* WTa2S4Se2 (P3m1): r²SCAN+D3(BJ) density ρ 7.536 g cm⁻³, average distance from each atom to its closest neighbor 2.487 Å, cell parameter a 3.314 Å, c 19.27 Å, average nearest-neighbor distance at the 6-coordinate Ta site 2.465 Å
* orthorhombic AlPt2Mn (Cmmm, #65): GGA-PBEsol (remark: not the ground state) cell parameter a 5.620 Å, length of lattice vector b 7.115 Å, c 2.842 Å, density ρ 13.80 g cm⁻³, average distance from each atom to its closest neighbor 2.675 Å
* orthorhombic CrNb3TiN5 (Imm2, #44): SevenNet-l3i5 (machine-learned potential) (remark: without LO-TO splitting) highest-frequency Γ mode without LO–TO splitting 529 1/cm
* tetragonal RuV5Ge2 (P-4m2, #115): HSE V/N 13.0 A^3/atom
* SnZrO3 (Amm2): GGA-PBEsol V/N 14.2 A^3/atom
* HgAlSbSe (R3m): PET-OMat-S (machine-learned potential) lowest zone-center optical phonon frequency (negative if imaginary) 29.21 1/cm
* trigonal Ti3Sr2BaO9 (P-3m1, #164), +0.8% biaxial strain parallel to (0001): mBJ CBM effective mass 0.83 m_e
* BaSr2CaS4 (Cmmm), -3% biaxial strain in the (001) plane, other dimensions held: PBE0 computed minimum direct energy gap 3.803 eV
* L10 FeNi (P4/mmm, #123), under uniaxial strain of +3% in the [100] direction, other dimensions fixed: EAM (force field) (remark: not the ground state) E_strain 13.24 meV atom⁻¹, uniaxial stress σ (positive in tension) 12.46 GPa
* ZrMn6GaPb5 (P-6m2): optPBE-vdW (remark: not the ground state) magnetization M 1.07 μB per atom
* monoclinic Ti3PbO7 (P21/m, #11), ε_[010] = -3%, uniaxial: HSE computed Eg 3.22 eV
* Mg2LaNi9 (R-3m): LAK (remark: doubtful) spin polarization P close to the Fermi level -59.12 %, maximum local spin moment 0.542 μB
* triclinic C10H8Br2Cl2N2Pd (P-1, #2), P = 2 GPa: TASK computed minimum direct energy gap 2.724 eV
* rhombohedral ordered Cd0.75Hg0.25S (R3m, #160), +3% biaxial strain parallel to (11-20): MN15 computed minimum direct energy gap 2.529 eV, median optical transition energy 7.789 eV
* tetragonal MgBa5 (P4/mmm, #123): r²SCAN formation energy 0.01 eV/atom
* tetragonal K2GeI6 (I4/m, #87): PBEsol+D3 lowest zone-center optical phonon frequency (negative if imaginary) 26.81 1/cm